{"compound": "an O vacancy near the interface of amorphous HfO2 on amorphous Al2O3", "system": "1.9 Å into the amorphous Al2O3 from interface 1, at a site bonded to 3 Al", "method": "HISS", "remark": "one site in one model; not converged with the cell's size; a lower structure may be missing; the same calculation in HSE06 missed its lab check", "E(+2/0) − EV, with EV of amorphous HfO₂ [eV]": 4.54}
{"compound": "oxygen interstitial close to the amorphous HfO₂/amorphous SiO₂ interface", "system": "6.0 Å into the amorphous HfO2 from interface 1, bonded to 2 O at charge +2, bonded to 3 Hf at charge -2", "method": "r2SCAN meta-GGA", "remark": "one site in one model; the same calculation in HSE06 missed its lab check", "E(+2/+1) − EV, with EV of amorphous HfO₂ [eV]": 0.45, "E(+1/0) − EV, with EV of amorphous HfO₂ [eV]": 0.65}